α-quartz SiO2(10-10) with 7.6 vicinal silanols per nm², surface O atom (bonded to Si, and to Hf of the adsorbate; 0.5 Å below the adsorbate-free surface's top heavy atom) beside the adsorbed product of the step O-H* + HfCl4 → O-HfCl3* + HCl, at a coverage of 0.76/nm² / r2SCAN ΔSCF on r2SCAN+rVV10 geometries (remark: its lab check passed, but had no case like this; the product may have lower forms) / oxygen 1s ionisation energy referred to the adsorbate-free surface's vacuum level after calibration against a single measured line: 536.90 eV / O 1s core-level shift with respect to the substrate line: -1.21 eV / initial-state O 1s chemical shift referenced to the substrate signal: -0.63 eV / O 1s XPS shift due to final-state effects, measured from the substrate's own peak: -0.58 eV
hydroxylated monoclinic HfO2(-111), with 2.3 terminal OH and 2.3 bridging OH per nm², surface O atom (bonded to 3 Hf, and to Hf of the adsorbate; 1.1 Å below the adsorbate-free surface's top heavy atom) beside intact adsorbed HfCl4, coverage 0.76 per nm² / r2SCAN ΔSCF on r2SCAN+rVV10 geometries (remark: its lab check passed, but had no case like this; partly dissociated, with a bond stretched by over 18%; at best metastable, as a reacted form is lower; a bond of the surface opens) / oxygen 1s ionisation energy referred to the adsorbate-free surface's vacuum level after calibration against a single measured line: 535.25 eV / O 1s core-level shift with respect to the substrate line: 0.04 eV / initial-state O 1s chemical shift referenced to the substrate signal: 0.09 eV / O 1s XPS shift due to final-state effects, measured from the substrate's own peak: -0.05 eV
hydroxyl-covered (0001) face of alpha-Al2O3 bearing 15.3 bridged OH groups per square nanometre, surface O atom (bonded to H and 2 Al, and to Zn of the adsorbate; donating 2 H bonds to O; level with the adsorbate-free surface's top heavy atom; one of 2 alike) beside the adsorbed product of the step O-H* + ZnEt2 → O-ZnEt* + C2H6, at a coverage of 0.73/nm² / PBEsol ΔSCF on r2SCAN+rVV10 geometries (remark: its lab check passed, but had no case like this; the product may have lower forms) / oxygen 1s ionisation energy referred to the adsorbate-free surface's vacuum level after calibration against a single measured line: 535.43 eV / O 1s core-level shift with respect to the substrate line: 1.09 eV
TaN(001)/amorphous Al2O3/TaN(001) with an excess of 4.8 O atoms nm⁻², mean line of the regular O atoms 3 to 5.5 Å from the metal in the amorphous Al2O3 in a stack / PBEsol ΔSCF on r2SCAN geometries (remark: one small model of the interface; the stack has a lower, rebuilt form; the oxide's binding energies are probably too high) / O 1s XPS peak position in binding energy (EF = 0, calibrated to one measured peak): 532.10 eV